1. clean TiN(100), reaction [C4H7O]* + Ru(PhEt)(Et-chd) → [C4H7O]Ru(PhEt)* + Et-chd (Ru(PhEt)(Et-chd) = (1-ethyl-1,4-cyclohexadiene)(ethylbenzene)ruthenium) at a full inhibitor layer of butanal (bound by butanal → C4H7O* + ½ H2; 5.6 per nm²), 1.78 nm² cell, gas at 10 Pa: transition-state theory on r²SCAN+rVV10 (remark: not checked against measurements; from a constrained structure, not a true saddle; with estimated vibrations) log10 of the reactive sticking coefficient at 250 °C -49.0